Computed values

We ran r2SCAN+rVV10 on CrGeOS (Amm2) and found that its quadrupole coupling size (Ge) is 68.5 MHz, its highest NQR line (Ge) is 11.4 MHz, its field gradient Vzz (O) is -3.89 ×10²¹ V/m², its field gradient's asymmetry (O) is 0.14, its quadrupole coupling size (O) is 2.41 MHz and its highest NQR line (O) is 0.719 MHz.
When PuP2S6 (P42/m) is calculated with DFT-HSE06, the computed least direct gap is 1.38 eV.
We ran r2SCAN+rVV10 on Rb2Ag2BaI6 (C2/m) and found that its field gradient Vzz (Rb) is -0.92 ×10²¹ V/m², its field gradient's asymmetry (Rb) is 0.15, its quadrupole coupling size (Rb) is 2.98 MHz, its highest NQR line (Rb) is 1.49 MHz, its field gradient Vzz (Ag) is 12.2 ×10²¹ V/m² and its field gradient's asymmetry (Ag) is 0.37.
We ran DFT-r2SCAN on SrTcF6 (R-3m) and found that its field gradient Vzz (Sr) is 3.96 ×10²¹ V/m², its field gradient's asymmetry (Sr) is 0.00, its quadrupole coupling size (Sr) is 29.2 MHz, its highest NQR line (Sr) is 4.87 MHz, its field gradient Vzz (Tc) is -3.15 ×10²¹ V/m² and its field gradient's asymmetry (Tc) is 0.00.
We ran DFT-r2SCAN on La4Pt2Au5 (P2/m) and found that its colour CIELAB (L*) is 71, its colour CIELAB (a*) is 3, its colour CIELAB (b*) is 2 and its colour CIELAB (C*) is 4.
We ran DFT-HSE06 on CsV2WO8 (P-3m1) and found that its computed gap of one spin is 3.98 eV.
We ran DFT-r2SCAN on Cu8As2P (Immm) and found that its unscreened plasma energy of free electrons is 4.75 eV, its least unscreened plasma energy over polarisations is 4.42 eV, its lowest plasmon is 17.20 eV, its plasmonic quality −ε1/ε2 at 633 nm is 0.35, its sunlight absorbed by an opaque piece is 41 % and its daylight through a 10 nm film is 31 %.
We ran DFT-r2SCAN on VPdAu (I4mm) and found that its wavelength (dip in reflectance) is 570 nm and its reflectance (dip in reflectance) is 52 %.
When MgRh6Bi4 (P-6m2) is calculated with DFT-r2SCAN, the absorption of a small sphere in water (400 to 700 nm) is 14 μm²/μm³ and the absorption of a small sphere in water (700 to 1350 nm) is 5.4 μm²/μm³.
When Ca3Co2Sn7 (Cmmm) is calculated with DFT-r2SCAN, the energy of formation is -0.33 eV/atom.
We ran r2SCAN+U on CuMgMn4O8 (P1) and found that its site moments (Cu) is -0.68 μB.
When ScBr3 (C2/m) is calculated with r2SCAN+rVV10, the mean Bader charge (Sc) is 1.92 e and the mean Bader charge (Br) is -0.64 e.